DFT results

NbC (niobium monocarbide) (Fm$\bar{3}$m, no. 225), cleavage fracture on (110) planes, cut between atomic planes 1.58 Å apart, with Nb and C outermost on both sides
functional: PBEsol on rescaled r2SCAN geometries
remark: not checked against measurements; may be of another magnetic state; may depend on the slab's thickness
relaxed work of separation W$_{sep}$ in the 1×1 surface cell (both surfaces combined): 6.74 J/m2

ZrC (Fm-3m), cleavage on the (100) plane, cut between atomic planes 2.36 Å apart, with Zr and C outermost on both sides
functional: DFT-r2SCAN
remark: not checked against measurements
relaxed work of separation W$_{sep}$ in the 1×1 surface cell (both surfaces combined): 3.43 J/m2
unrelaxed cleavage energy (total for both faces): 3.58 J/m2
maximum traction under rigid separation: 26.8 GPa
crack opening at the maximum of the traction–separation curve: 0.49 angstrom
unrelaxed cleavage energy per broken bond: 1.24 eV

Al (aluminum) (Fm$\bar{3}$m, no. 225), (111) cleavage through a layer of substitutional Bi on Al sites, 3.63 Bi per nm² or 1 per 4 primitive cells of the plane, neutral cell, cut between atomic planes 2.30 Å apart
functional: DFT-r2SCAN
remark: not checked against measurements; the guests' form in the crystal is probably only metastable
ideal work of separation to form two relaxed surfaces: 0.496 J/m2

TiSi$_2$ (titanium disilicide) (Fddd, no. 70), cleavage fracture on (101) planes, C54 structure, axes b < a < c, cut between atomic planes 1.03 Å apart, with Si outermost on both sides
functional: DFT-r2SCAN
remark: not checked against measurements
relaxed work of separation W$_{sep}$ in the 1×1 surface cell (both surfaces combined): 3.98 J/m2
unrelaxed cleavage energy (total for both faces): 4.28 J/m2
maximum traction under rigid separation: 31.8 GPa
crack opening at the maximum of the traction–separation curve: 0.6 angstrom
unrelaxed cleavage energy per broken bond: 0.54 eV

IrAl (Pm$\bar{3}$m, no. 221), cleavage fracture on (110) planes, cut between atomic planes 2.12 Å apart, with Ir and Al outermost on both sides
functional: DFT-r2SCAN
remark: not checked against measurements
relaxed work of separation W$_{sep}$ in the 1×1 surface cell (both surfaces combined): 3.95 J/m2
unrelaxed cleavage energy (total for both faces): 4.43 J/m2
maximum traction under rigid separation: 33.1 GPa
crack opening at the maximum of the traction–separation curve: 0.45 angstrom
unrelaxed cleavage energy per broken bond: 0.44 eV

RhAl (rhodium aluminide) (Pm$\bar{3}$m, no. 221), cleavage fracture on (111) planes, with a stepped cut in a cell of 4.21 × 7.29 Å
functional: DFT-r2SCAN
remark: not checked against measurements
ideal work of separation to form two relaxed surfaces in the most favorable configuration found with r2SCAN: 4.82 J/m2

LiF (lithium fluoride) (Fm$\bar{3}$m, no. 225), cleavage fracture on (110) planes, with a stepped cut in a cell of 3.99 × 5.64 Å
functional: DFT-r2SCAN
remark: not checked against measurements
ideal work of separation to form two relaxed surfaces in the most favorable configuration found with r2SCAN: 1.437 J/m2

Co (P63/mmc), cleavage through a sheet of Sn on Co sites in the (0001) plane, 4.78 Sn per nm² or 1 per 4 primitive cells of the plane, neutral cell, cut between atomic planes 1.98 Å apart
functional: DFT-PBEsol
remark: not checked against measurements
ideal work of separation to form two relaxed surfaces: 3.39 J/m2

Ti (titanium) (P6$_3$/mmc, no. 194), cleavage fracture on (0001) planes, cut between atomic planes 2.32 Å apart
functional: PBEsol on rescaled r2SCAN geometries
remark: not checked against measurements; may be of another magnetic state; in r2SCAN the structure is unstable, or nearly so, even before it's strained
relaxed work of separation W$_{sep}$ in the 1×1 surface cell (both surfaces combined): 4.36 J/m2
unrelaxed cleavage energy (total for both faces): 4.55 J/m2
critical stress σ$_c$ for rigid cleavage, estimated at the r²SCAN peak-stress opening: 23.2 GPa

Ir (Fm-3m), cleavage on the (111) plane, cut between atomic planes 2.22 Å apart
functional: RPBE on rescaled r2SCAN geometries
remark: not checked against measurements
relaxed work of separation W$_{sep}$ in the 1×1 surface cell (both surfaces combined): 4.16 J/m2
unrelaxed cleavage energy (total for both faces): 4.22 J/m2
critical stress σ$_c$ for rigid cleavage, estimated at the r²SCAN peak-stress opening: 37.6 GPa

C (Fd-3m), cleavage on the (100) plane, cut between atomic planes 0.89 Å apart, reconstructed in a cell of 2.52 × 5.03 Å
functional: HSE06 on r2SCAN geometries
remark: not checked against measurements; may be of another magnetic state
ideal work of separation to form two relaxed surfaces in the most favorable configuration found with r2SCAN: 10.53 J/m2

Cu (copper) (Fm$\bar{3}$m, no. 225), (111) cleavage through a layer of substitutional Sb on Cu sites, 4.52 Sb per nm² or 1 per 4 primitive cells of the plane, neutral cell, cut between atomic planes 2.06 Å apart
functional: PBEsol on rescaled r2SCAN geometries
remark: not checked against measurements
ideal work of separation to form two relaxed surfaces: 1.899 J/m2